Calculated properties

crystal & space group & case & measured & functional & remark & result \\
\hline
Au7Ni & I4/mmm & - & - & PET-OMat-S (machine-learned potential) & - & energy of formation 0.02 eV/atom \\
intermetallic Ni$_{5}$Cu$_{3}$In$_{4}$ & P3m1, no. 156 & 8 GPa & - & CHGNet 0.3.0 (machine-learned potential) & - & volume 13.6 Å³/atom \\
CaMnO$_{2}$ (calcium manganese oxide) & P4/mmm, no. 123 & +−+− spin arrangement & - & PBEsol & - & density of states within about 0.4 eV of the Fermi level 0.268 states/eV per atom; largest spin moment on one atom 2.954 μB; energy relative to the parallel start -53.49 meV per Mn atom \\
intermetallic Au$_{8}$AgSn$_{2}$ & C2/m, no. 12 & uniaxial ε_[100] = -1.5%, ε$_{⊥}$ = 0 & - & vdW-DF-cx & - & density of states within about 0.4 eV of the Fermi level 0.286 states/eV per atom \\
ordered LiIn$_{0.5}$Ga$_{0.5}$Se$_{2}$ & I$\bar{4}$2m, no. 121 & - & - & PBEsol & - & hole mass (harmonic mean over directions) 0.316 m_e; shear modulus (Hill average) 12.08 GPa; Young's modulus (Hill average) 29.60 GPa; Poisson's ratio (Hill average) 0.225; longitudinal speed of sound in a polycrystal 2.725 km/s \\
Al$_{2}$FeIr$_{2}$MnNb$_{2}$ & P$\bar{4}$m2, no. 115 & biaxially strained by +0.75% in the (001) plane & - & HISS & doubtful: the cells may be in different spin or electronic states, so their differences needn't come from the stated change & density of states within about 0.2 eV of the Fermi level 0.114 states/eV per atom; spin polarisation near the Fermi level 97.15 %; largest spin moment on one atom 1.876 μB \\
Li$_{2}$MgSe$_{4}$Si & I$\bar{4}$2m, no. 121 & - & - & r²SCAN & - & calculated band gap 2.86 eV \\
S$_{2}$Se$_{2}$SnZr & P3m1, no. 156 & biaxially strained by -2.4% in the (0001) plane & - & rev-vdW-DF2 & - & volume 23.4 Å³/atom \\
ordered MoVS$_{0.5}$Te$_{3.5}$ & P3m1, no. 156 & -0.5% uniaxial deformation along [0001] & - & PBEsol+DMFT & - & largest lasting moment of a d shell in the paramagnet 0.739 μB; largest instantaneous moment of a d shell 2.002 μB; mass enhancement of the quasiparticles 1.629 \\
M-type LuTaO4 & C2/c & +2% biaxial strain in the (100) plane & - & r²SCAN & doubtful & mean electron mass 1.51 m_e \\
ordered InP$_{0.5}$As$_{0.5}$ & Pm, no. 6 & (001) in-plane biaxial strain of +2.4%, no out-of-plane cell relaxation & - & HSE06 & - & calculated band gap 0.54 eV \\
intermetallic TaMoIrRh & Pmmm, no. 47 & with the lattice vectors of WMoIrRh & - & PBEsol & - & elastic Debye temperature 413.1 K \\
CoRuNi$_{2}$Si$_{4}$ (cobalt ruthenium nickel silicide) & P4mm, no. 99 & - & - & RPA@r²SCAN & doubtful: it includes the strain energy of another functional's geometry & energy of formation -0.35 eV/atom \\
ordered In$_{0.4}$Ga$_{0.6}$P$_{0.8}$As$_{0.2}$ & Cm, no. 8 & uniaxial ε_[100] = +2%, ε$_{⊥}$ = 0 & - & r²SCAN & - & energy relative to the unstrained cell 4.058 meV/atom; uniaxial stress, positive in tension 2.905 GPa \\
cubic Laves phase Co$_{2}$Y & - & biaxially strained by +1.6% in the (111) plane & unstrained Co2Y (amorphous): saturation moment per atom = 1.07 μB (per Co atom, extrapolated to 0 K) & r²SCAN & - & net moment 0.67 μB/atom \\
intermetallic AgCuIn$_{2}$ & P$\bar{6}$m2, no. 187 & with the lattice vectors of PdCuIn$_{2}$ & - & r²SCAN & - & density of states within about 0.2 eV of the Fermi level 0.286 states/eV per atom; mean Fermi velocity 10.55 10⁵ m/s \\